DFT results

At the DFT (PBE) level, RbLuTiO4 in P4/nmm shows a density ρ of 6.07 g cm⁻³, an energy above the lowest-energy combination of other phases of 51 meV/atom and a crystal binding energy relative to isolated atoms of 6.17 eV/atom.